Simulation summary

| Crystal | Case | Method | Remark | Ga 1s binding energy shift in the initial-state approximation, relative to the Ga mean in the pristine film [eV] | Initial-state ΔBE(Ga 1s) vs. the same atom without the defect [eV] |
|---|---|---|---|---|---|
| amorphous InGaZnO4 | Ga atom (bonded to 4 O; 2.23 Å from the defect) at an O vacancy (charge +2; the missing O was bonded to 1 In, 2 Ga and 1 Zn; nearest metals Ga at 2.2 Å, Ga at 2.2 Å, In at 2.3 Å, Zn at 2.7 Å and In at 3.3 Å) | r2SCAN | not checked against measurements; a learned potential made the glass; without the cell's charged background, about 0.2 eV higher per unit of positive charge; with the core hole its sign may differ | -0.01 | -0.09 |